Calculated properties

Compound & Case & Method & Remark & Et − EV (+3/+2, m-HfO2) [eV] \\
\hline
oxygen-vacancy–hydrogen complex near the interface of m-HfO2(001) grown on a-SiO2 & interface 1, 2.5 Å deep in the monoclinic HfO2 & TASK & one site in one model; a metastable level in HSE06; the passivant doesn't stay bonded at the defect; its depth differs with its charge; the same calculation in HSE06 missed its lab check & 3.14 \\